Task: estimate the DFT (r2SCAN) result for RbTaO3 in P63/mmc.
Answer: density 7.04 g/cc, formation energy ΔEcp relative to the most competing phases 74 meV per atom and atomisation energy per atom 6.20 eV atom⁻¹

Q: What does DFT (r2SCAN) give for Ba2CaSnTe4 in P2/m?
A: The density is 5.13 g/cc, the formation energy ΔEcp relative to the most competing phases is 48 meV per atom and the atomisation energy per atom is 3.87 eV atom⁻¹.

Task: estimate the r²SCAN+U result for K2NiTeO6 in #164.
Answer: density 3.94 g/cc

Task: estimate the DFT (r2SCAN) result for Zr3Ti3Mo4Te3Se4S13 in P3.
Answer: density 4.49 g/cc, formation energy ΔEcp relative to the most competing phases 24 meV per atom, atomisation energy per atom 4.86 eV atom⁻¹ and total DOS at the Fermi energy 0.04 per eV per atom

Task: estimate the r²SCAN+U result for MgFeO2 in P21/c.
Answer: density 4.77 g/cc and formation energy ΔEcp relative to the most competing phases 14 meV per atom

Task: estimate the DFT (r2SCAN) result for AcTaO4 in #15.
Answer: density 8.82 g/cc, formation energy ΔEcp relative to the most competing phases 28 meV per atom and atomisation energy per atom 7.29 eV atom⁻¹

Task: estimate the DFT (r2SCAN) result for NaCaSiTe3 in C2/m.
Answer: density 3.99 g/cc, formation energy ΔEcp relative to the most competing phases 2 meV per atom and atomisation energy per atom 3.46 eV atom⁻¹

Q: What does r²SCAN+rVV10 give for LaPt6 in #166?
A: The density is 16.91 g/cc, the formation energy ΔEcp relative to the most competing phases is 52 meV per atom, the atomisation energy per atom is 6.49 eV atom⁻¹ and the total DOS at the Fermi energy is 0.73 per eV per atom.

Q: What does DFT (r2SCAN) give for germanium(IV) sulfide in #122?
A: The density is 3.12 g/cc, the formation energy ΔEcp relative to the most competing phases is 7 meV per atom and the atomisation energy per atom is 3.64 eV atom⁻¹.
When GeS2 (phase not stated) is measured, the density is 3.01 g/cm³ and the cohesive energy is 3.63 eV per atom (heats of formation).

Task: estimate the DFT (r2SCAN) result for LuSc7RuPd5CuAu in #129.
Answer: density 7.95 g/cc, formation energy ΔEcp relative to the most competing phases 33 meV per atom, atomisation energy per atom 4.95 eV atom⁻¹ and total DOS at the Fermi energy 0.60 per eV per atom

Q: What does DFT (r2SCAN) give for AgCr2F7 in #2?
A: The density is 4.06 g/cc, the formation energy ΔEcp relative to the most competing phases is 40 meV per atom and the atomisation energy per atom is 4.29 eV atom⁻¹.

Q: What does DFT (r2SCAN) give for RbMo3O6 in #11?
A: The density is 5.15 g/cc, the formation energy ΔEcp relative to the most competing phases is 9 meV per atom, the atomisation energy per atom is 5.53 eV atom⁻¹ and the total DOS at the Fermi energy is 0.19 per eV per atom.

Q: What does DFT (r2SCAN) give for LaCuMo2O8 in #5?
A: The density is 5.36 g/cc and the atomisation energy per atom is 5.79 eV atom⁻¹.

Task: estimate the DFT (r2SCAN) result for TaNi4Al3 in #166.
Answer: density 8.22 g/cc, formation energy ΔEcp relative to the most competing phases 45 meV per atom and total DOS at the Fermi energy 0.51 per eV per atom

Q: What does DFT (r2SCAN) give for CdInAlGeP4 in #82?
A: The density is 4.13 g/cc, the formation energy ΔEcp relative to the most competing phases is 11 meV per atom and the atomisation energy per atom is 3.42 eV atom⁻¹.

Task: estimate the DFT (r2SCAN) result for YWC2 in #62.
Answer: density 9.46 g/cc, formation energy ΔEcp relative to the most competing phases 6 meV per atom, atomisation energy per atom 7.21 eV atom⁻¹ and total DOS at the Fermi energy 0.28 per eV per atom